Computed values

crystal, symmetry, functional, calculated VBM–CBM gap [eV]
C11H13BrN2O, P21, DFT-HSE06, 4.93